First-principles data

r2SCAN+D3(BJ) predicts that BiIn3S2Te4 (R3m) has a density ρ of 6.430 g/cm3, an average nearest-neighbor distance of 2.835 Å, a length of lattice vector a of 4.151 Å, a unit-cell edge length c of 58.55 Å and an average In-site bond length (first coordination sphere) of 2.908 Å.